Compound, Theory, Formation energy [eV/atom]
rhombohedral bismuth ferrite, r2SCAN+D3, -1.51